| Formula | Symmetry | Method | Volume [Å³ per atom] |
|---|---|---|---|
| AuCoTe₄ | P2/m, monoclinic | r²SCAN+rVV10 | 25.3 |